Calculated properties

With RPA@PBEsol, we obtain for cubic MnCu₂Ga in Fm3̄m (remark: doubtful: it includes the strain energy of another functional's geometry) a ΔEf of -0.1 eV atom⁻¹.

With SCAN+rVV10, we obtain for ReVS3Te in P3m1 a ΔEf of -0.5 eV atom⁻¹.

With AM05, we obtain for hexagonal YLaNi₄Ga₂ in P6̄m2 a ΔEf of -0.5 eV atom⁻¹.

Calculations on IrCuSn4 in P4/mmm with DFT (r2SCAN) yield a ΔEf of -0.1 eV atom⁻¹.

With hybrid DFT (HSE06), we obtain for orthorhombic TaNb₂Al₉ in Fmmm a ΔEf of -0.5 eV atom⁻¹.

With TM, we obtain for MgCuP in P-62m (remark: doubtful: it includes the strain energy of another functional's geometry) a ΔEf of -0.4 eV atom⁻¹.

With DFT-PBEsol, we obtain for trigonal W₂MoSiC₄ in P3m1 a ΔEf of 0.4 eV atom⁻¹.

With DFT-PBEsol, we obtain for monoclinic ordered Hf₀.₂₅Zr₀.₂₅Ti₀.₅NiGe in Pm a ΔEf of -0.8 eV atom⁻¹.

With PET-MAD-S 1.6 (machine-learned potential), we obtain for BaAlSiF in P4/nmm a ΔEf of -1.8 eV atom⁻¹.

Calculations on monoclinic ordered ZnS₀.₅Se₀.₂₅Te₀.₂₅ in C2/m with DFT (LDA) yield a ΔEf of -0.4 eV atom⁻¹.

Calculations on Ca2Sn3As in Cm with hybrid DFT (HSE06) yield a ΔEf of -0.5 eV atom⁻¹.

Calculations on tetragonal YPt₂Li in I4/mmm with RPA@r²SCAN yield a ΔEf of -0.9 eV atom⁻¹.

Calculations on AuSn2In in P4/mmm with PET-MAD-S 1.6 (machine-learned potential) yield a ΔEf of 0.1 eV atom⁻¹.

With r²SCAN+SOC, we obtain for tetragonal Hg₂SiS₄ in I4̄2m a ΔEf of -0.5 eV atom⁻¹.

With DFT-PBEsol, we obtain for trigonal Zn₂Hg₄STe₅ in P3m1 a ΔEf of -0.2 eV atom⁻¹.

Calculations on Cu2ScAlCl8 in C2 with DFT (r2SCAN) yield a ΔEf of -1.6 eV atom⁻¹.